Sb on Ti's site at the top of the slip by 1/3[-12-10] on (10-10) in Ti (space group P63/mmc) was studied in r2SCAN (remark: this method probably overstates the magnetism), where its d_min(Sb–X) at the site nearest the fault plane, X = any neighboring atom equals 2.82 Å and its d_NN(Sb) far from the fault equals 2.89 Å.